Computed values

gas-phase reaction RhCl(PF3)2 + NH3 → Rh(NH2)(PF3)2 + HCl
functional: ωB97M(2)//PBE0-D3(BJ)
remark: not checked against measurements
enthalpy of reaction at 298 K: 81.6 kJ/mol

gas-phase reaction Al(iPr-amd)(CH3)2 → Al(CH3CH(CH3)NC(CH3)NCHCH3)(CH3)2 + CH3, iPr-amd: N,N'-diisopropylacetamidinate
functional: optB88-vdW//PBE0-D3(BJ)
remark: not checked against measurements
enthalpy of reaction at 298 K: 295.7 kJ/mol

gas-phase reaction InMe2(NEt2) → InHMe2 + EtN=CHMe
functional: r2SCAN-D4//PBE0-D3(BJ)
remark: not checked against measurements
enthalpy of reaction at 298 K: 91.0 kJ/mol

gas-phase reaction Ga(iBu)3 → GaH(iBu)2 + Me2C=CH2
functional: CCSD(T)//PBE0-D3(BJ)
remark: not checked against measurements
enthalpy of reaction at 298 K: 99.5 kJ/mol

gas-phase reaction RuO4 + Si(NH2)(OSiH3)3 → RuO3(NHSi(OSiH3)3)(OH), second reactant: a molecular model of an amino group on oxide; surface modeled: silicon oxynitride
functional: PW6B95-D3(BJ)//ωB97X-D3(BJ)
remark: not checked against measurements; a species has a lower, rearranged form
ΔH_rxn at 298 K: 86.4 kJ/mol

the gas-phase reaction SiH3Cl + H2O → SiH3(OH) + HCl
functional: ωB97M(2)//PBE0-D3(BJ)
enthalpy of reaction at 298 K: 4.3 kJ/mol

the gas-phase oxidative addition W(CO)5 + CH4 → WH(CH3)(CO)5
functional: PBE0-D3(BJ)//ωB97X-D3(BJ)
remark: the same calculation in ωB97M-V missed its lab check on transition metals' reaction enthalpies
ΔH_rxn at 298 K: 52.4 kJ/mol

gas-phase ligand exchange IrCp(CO)2 + Al(CH3)3 → Ir(CH3)(CO)2 + Al(CH3)2Cp
functional: ωB97M-V//ωB97X-D3(BJ)
remark: not checked against measurements
ΔH_rxn at 298 K: 169.1 kJ/mol
free enthalpy of reaction ΔrG at 100 °C and 1 bar: 159.6 kJ/mol
free enthalpy of reaction ΔrG at 200 °C and 1 bar: 157.0 kJ/mol
free enthalpy of reaction ΔrG at 300 °C and 1 bar: 154.2 kJ/mol
free enthalpy of reaction ΔrG at 400 °C and 1 bar: 151.5 kJ/mol

the gas-phase reaction TiMe4 + HF → TiMe3F + CH4
functional: CCSD(T)//PBE0-D3(BJ)
remark: not checked against measurements
enthalpy of reaction at 298 K: -226.9 kJ/mol

In(CH₃)₃ + SiH₂Cl₂ → InH(CH₃)₂ + SiHCl₂CH₃ (gas-phase ligand exchange)
functional: r2SCAN-D4//ωB97X-D3(BJ)
remark: not checked against measurements
ΔH_rxn at 298 K: -42.0 kJ/mol

BF₃ + BCl₃ → BClF₂ + BCl₂F (gas-phase ligand exchange)
functional: r2SCAN-D4//ωB97X-D3(BJ)
remark: not checked against measurements
ΔH_rxn at 298 K: 2.9 kJ/mol

the gas-phase reaction Ti(C5Me5)(OMe)3 + SiH4 → Ti(C5Me5)H(OMe)2 + SiH3(OMe)
functional: ωB97M(2)//PBE0-D3(BJ)
remark: not checked against measurements
enthalpy of reaction at 298 K: 46.4 kJ/mol